First-principles data

Compound & Space group & Case & Method & Result \\
\hline
FeSc3C4 & Immm & - & r2SCAN+rVV10 & work of adhesion to Cu(111) (r2SCAN+rVV10) 2.55 J/m^2; W_ad/W_coh with Cu(111) (r²SCAN+rVV10) 0.685 \\
OsNiY & Imma & - & r2SCAN+rVV10 & work of adhesion to Cu(111) (r2SCAN+rVV10) 2.97 J/m^2; W_ad/W_coh with Cu(111) (r²SCAN+rVV10) 0.798 \\
TlLi2 & Cmcm & - & r2SCAN+rVV10 & work of adhesion to Cu(111) (r2SCAN+rVV10) 1.68 J/m^2; interface energy with Cu(111) (r2SCAN+rVV10) 0.87 J/m^2; W_ad/W_coh with Cu(111) (r²SCAN+rVV10) 0.452 \\
HfSc4N5 & Immm & partner: Cu(111) & r2SCAN+rVV10 & work of adhesion to Cu(111) (r2SCAN+rVV10) 1.71 J/m^2; W_ad/W_coh with Cu(111) (r²SCAN+rVV10) 0.46; interface energy with Cu(111) (r2SCAN+rVV10) 1.86 J/m^2 \\
orthorhombic NiGe & Pnma & - & r2SCAN+rVV10 & work of adhesion to Cu(111) (r2SCAN+rVV10) 2.53 J/m^2 \\
ZnNi4La2Ge3 & P-4m2 & - & r2SCAN+rVV10 & work of adhesion to Cu(111) (r2SCAN+rVV10) 2.86 J/m^2 \\
NiCoSi4 & R-3m & - & r2SCAN+rVV10 & work of adhesion to Cu(111) (r2SCAN+rVV10) 2.95 J/m^2; interface energy with Cu(111) (r2SCAN+rVV10) 0.64 J/m^2; W_ad/W_coh with Cu(111) (r²SCAN+rVV10) 0.79 \\
Ni2BaSi2 & Cmcm & partner: Cu(111), face: (1 1 2) & r2SCAN+rVV10 & work of adhesion to Cu(111) (r2SCAN+rVV10) 2.15 J/m^2; W_ad/W_coh with Cu(111) (r²SCAN+rVV10) 0.58; interface energy with Cu(111) (r2SCAN+rVV10) 0.99 J/m^2 \\
NaCl-type scandium monocarbide & - & partner: Cu(111), face: (0 0 1) & r2SCAN+rVV10 & work of adhesion to Cu(111) (r2SCAN+rVV10) 3.23 J/m^2; W_ad/W_coh with Cu(111) (r²SCAN+rVV10) 0.867; interface energy with Cu(111) (r2SCAN+rVV10) 0.26 J/m^2 \\